monoclinic HfO2 (P21/c), As on O's site, on the O site with 3 Hf neighbours at a mean 2.08 Å, net spin 0 μB at charge +3 and 1 μB at charge +2, in a metastable form at charge +3
functional: HISS
remark: it has rearranged away from the named sites; one charge is never the lowest (negative U); such values missed their lab check
photon energy of vertical emission on electron capture at charge +3, if radiative: 1.46 eV
vertical electron photoionization energy of the defect in charge state +2: 5.04 eV

4H-silicon carbide (P63mc), Fe at an interstitial site (Fe_i), spin magnetic moments of 3 and 2 μB in charge states +1 and 0, respectively, metastable in charge state +1
functional: DFT (r2SCAN)
remark: such energies were too low in their lab check
photon energy of vertical emission on electron capture at charge +1, if radiative: 1.22 eV
vertical electron photoionization energy of the defect in charge state 0: 1.89 eV
vertical emission energy for recombination of a valence band hole with the defect in charge state 0: 0.72 eV
vertical optical ionization energy, hole to the valence band, initial charge state +1: 1.39 eV

beta-silicon nitride (P63/m), Ir on the Si site (Ir_Si), spin-polarized, total moment 1 μB at charge state 0 and 2 μB at charge state -1
functional: HISS
remark: the spin is unsure; such values missed their lab check
photon energy of vertical emission on electron capture at charge 0, if radiative: 2.73 eV
vertical electron photoionization energy of the defect in charge state -1: 4.34 eV
vertical emission energy for recombination of a valence band hole with the defect in charge state -1: 2.29 eV
vertical optical ionization energy, hole to the valence band, initial charge state 0: 3.90 eV

Si (silicon), Zn at an interstitial site (Zn_i), spin-polarized, total moment 0 μB at charge state +2 and 1 μB at charge state +1
functional: DD-r2SCAN
remark: such values missed their lab check
photon energy of vertical emission on electron capture at charge +2, if radiative: 0.88 eV
vertical electron photoionization energy of the defect in charge state +1: 0.90 eV
vertical emission energy for recombination of a valence band hole with the defect in charge state +1: 0.24 eV
vertical optical ionization energy, hole to the valence band, initial charge state +2: 0.27 eV

α-quartz SiO2 (P3221), interstitial C, net spin 0 μB at charge 0 and 1 μB at charge -1
functional: DFT (r2SCAN)
remark: such energies were too low in their lab check
photon energy of vertical emission on electron capture at charge 0, if radiative: 0.26 eV
vertical electron photoionization energy of the defect in charge state -1: 4.02 eV
vertical emission energy for recombination of a valence band hole with the defect in charge state -1: 2.59 eV
vertical optical ionization energy, hole to the valence band, initial charge state 0: 6.35 eV

GaN (gallium nitride), Sn–vacancy complex (Sn_Ga–Vac_Ga), spin-polarized, total moment 3 μB at charge state +1 and 2 μB at charge state 0
functional: HISS
remark: the spin is unsure; such values missed their lab check
photon energy of vertical emission on electron capture at charge +1, if radiative: 1.97 eV
vertical electron photoionization energy of the defect in charge state 0: 3.45 eV
vertical emission energy for recombination of a valence band hole with the defect in charge state 0: 0.61 eV
vertical optical ionization energy, hole to the valence band, initial charge state +1: 2.09 eV